DFT results

Compound, Space group, Functional, Result
rhombohedral VFe₅Si₂, R3̄m, DFT (r2SCAN), mean net atomic charge of V from Bader analysis 1.04 e; mean net atomic charge of Fe from Bader analysis -0.18 e; mean net atomic charge of Si from Bader analysis -0.07 e
Na3Sr2NbSe6, C2/m, r2SCAN+rVV10, mean net atomic charge of Na from Bader analysis 0.86 e; mean net atomic charge of Sr from Bader analysis 1.48 e; mean net atomic charge of Nb from Bader analysis 1.93 e; mean net atomic charge of Se from Bader analysis -1.24 e
monoclinic MgAl₂TeS₆, C2/c, DFT (r2SCAN), mean net atomic charge of Mg from Bader analysis 1.70 e; mean net atomic charge of Al from Bader analysis 2.35 e; mean net atomic charge of Te from Bader analysis 1.35 e; mean net atomic charge of S from Bader analysis -1.29 e
orthorhombic Ca₃(BO₃)₂, Pnnm, DFT (r2SCAN), mean net atomic charge of Ca from Bader analysis 1.61 e; mean net atomic charge of B from Bader analysis 2.40 e; mean net atomic charge of O from Bader analysis -1.61 e
CrCo2Rh, I-4m2, DFT (r2SCAN), mean net atomic charge of Cr from Bader analysis 0.83 e; mean net atomic charge of Co from Bader analysis -0.02 e; mean net atomic charge of Rh from Bader analysis -0.80 e
tetragonal Ti₅Ga₂Ge, I4/mcm, DFT (r2SCAN), mean net atomic charge of Ti from Bader analysis 1.02 e; mean net atomic charge of Ga from Bader analysis -1.55 e; mean net atomic charge of Ge from Bader analysis -1.96 e
hexagonal InTiSe₂, P6̄m2, DFT (r2SCAN), mean net atomic charge of In from Bader analysis 0.33 e; mean net atomic charge of Ti from Bader analysis 1.59 e; mean net atomic charge of Se from Bader analysis -0.96 e
monoclinic La₃RuBi, Pm, r2SCAN+rVV10, mean net atomic charge of La from Bader analysis 1.09 e; mean net atomic charge of Ru from Bader analysis -1.58 e; mean net atomic charge of Bi from Bader analysis -1.70 e